The (010) surface plane of intermetallic NiCuAl (Cm) (4.1 Å thick film) was studied in r²SCAN (remark: doubtful: it includes the strain energy of another functional's geometry), where its surface energy γ equals 2.0 J/m2.